Compound & System & Theory & Remark & ¹⁷O quadrupole coupling constant (C_Q) [MHz] & η (EFG) \\
\hline
amorphous InGaZnO4 & O atom (bonded to 1 Ga and 2 Zn; 3.25 Å from the defect) at an O vacancy (charge +2; the missing O was bonded to 1 In, 1 Ga and 1 Zn; nearest metals In at 2.2 Å, Ga at 2.4 Å, Zn at 2.7 Å, Zn at 2.8 Å and In at 3.2 Å) & r²SCAN & such values missed their lab check; a learned potential made the glass & 4.34 & 0.65 \\